{"formula": "Ca5Ga4Ge", "sg": "P4/mmm", "xc": "DFT (LDA)", "ΔHf [eV/atom]": -0.5}
{"formula": "SrCa3Ir2Ag2N2", "sg": "Pmma", "xc": "OFR2", "remark": "doubtful: it includes the strain energy of another functional's geometry", "ΔHf [eV/atom]": -0.6}
{"formula": "CoTeMoO6", "sg": "P21212", "xc": "DFT (r2SCAN)", "remark": "not the ground state; doubtful: it includes the strain energy of another functional's geometry", "ΔHf [eV/atom]": -1.6}
{"formula": "Sc5Ir4Ga", "sg": "P4/mmm", "xc": "DFT (PBEsol)", "ΔHf [eV/atom]": -0.9}
{"formula": "PbAs2O6", "sg": "P-31m", "xc": "DFT (r2SCAN)", "ΔHf [eV/atom]": -1.4}
{"formula": "SrCu3Si4O12", "sg": "Im-3", "xc": "DFT (r2SCAN)", "ΔHf [eV/atom]": -2.2}
{"formula": "Zr2Ni12Si7", "sg": "P-3", "xc": "DFT (r2SCAN)", "ΔHf [eV/atom]": -0.7}
{"formula": "Ga6AlN2As5", "sg": "Cm", "xc": "DFT (PBEsol)", "ΔHf [eV/atom]": -0.3}
{"formula": "Ca2NbN3", "sg": "C2/c", "xc": "DFT (PBEsol)", "ΔHf [eV/atom]": -1.3}
{"formula": "SrCu2GeSb2", "sg": "P-3m1", "xc": "MS-PBEl", "ΔHf [eV/atom]": -0.3}
{"formula": "Ti2WRu4Co", "sg": "C2/m", "xc": "PET-OMat-S (machine-learned potential)", "ΔHf [eV/atom]": -0.1}
{"formula": "rutile TiO2", "sg": "P42/mnm", "xc": "hybrid DFT (HSE06)", "remark": "doubtful: it includes the strain energy of another functional's geometry", "ΔHf [eV/atom]": -3.2, "experimental value": "formation enthalpy = -225.7 kcal/mol, or -3.262 eV/atom (rutile)"}
{"formula": "CoPtGeSi3", "sg": "R3m", "xc": "DFT (LDA)", "remark": "doubtful: it includes the strain energy of another functional's geometry", "ΔHf [eV/atom]": -0.4}
{"formula": "Sr2RuPdZn", "sg": "Imm2", "xc": "MACE-MPA-0 (machine-learned potential)", "ΔHf [eV/atom]": -0.2}
{"formula": "Mn3Fe2Co", "sg": "Pm", "xc": "DFT (PBEsol)", "ΔHf [eV/atom]": 0.1}
{"formula": "AgAuCu3In", "sg": "P-3m1", "case": "P-3m1 order with 0% unlike pairs", "xc": "PET-OMat-S (machine-learned potential)", "ΔHf [eV/atom]": 0.0}